DFT results

According to PET-OMat-S (machine-learned potential), the (11$\bar{2}$0) face of Co-Pt-Ni compound CoPtNi (space group P3m1) (film 5.2 angstroms in thickness) has a γ$_{surf}$ of 2.26 J m-2.
According to PBE, the (0001) face of ilmenite-type magnesium metasilicate (film 9.1 angstroms in thickness) has an electron affinity χ of 1.11 eV.
According to LDA, a 2D sheet of YOI (yttrium oxyiodide) (space group P4/nmm) (layer number N = 1) has an electron affinity χ of 3.08 eV.
At the PBEsol level, the (1 1 0) face of Heusler MnCo$_{2}$Ge (film 8.0 angstroms in thickness) shows a mean nearest-neighbour distance of 2.391 Å, a slab thickness between the outermost nuclei of 6.171 Å and a minimum distance between any two atoms of 2.322 Å.
According to r2SCAN, a neutral vacant Si site (VSi) in alpha-ThSi2-type lanthanum disilicide (in the lanthanum-rich limit, using a cell of 30 atoms) has an E$_{f}$ of -0.76 eV.
According to rev-vdW-DF2, the (1 0 0) face of PtNiGe$_{2}$ (platinum nickel germanide) (space group Pmn2$_{1}$) (film 3.6 angstroms in thickness) (remark: doubtful: it includes the strain energy of another functional's geometry) has a γ$_{surf}$ of 1.11 J m-2.
At the PBEsol level, a neutral vacant Al site (VAl) (site 1 of 2) in rhombohedral aluminum carbide (28 atoms/cell) (remark: doubtful: the moment doesn't fit the electron count, so bands are partly filled on this k-mesh) shows a total magnetization of the cell of 0.719 Bohr magnetons and a highest spin moment of any atom of 0.063 Bohr magnetons.
According to HSE06, the (1 0 0) face of InGa$_{4}$As$_{5}$ (indium gallium arsenide) (space group I$\bar{4}$) (film 13.7 angstroms in thickness) has a calculated energy gap of 1.28 eV. In experiments on Ga0.8In0.2As (alloy, F-43m), the band gap is 1.13 eV (film, 300 K, direct; epitaxial single crystal on (100) GaAs, n = 1e17-1e18 cm-3, electroreflectance).